DFT results

ZrWMo$_{4}$N$_{6}$ (space group P3m1), uniaxially strained by +2.4% along [1-100]; vdW-DF-cx; density of states within about 0.4 eV of the Fermi level 0.422 states/eV per atom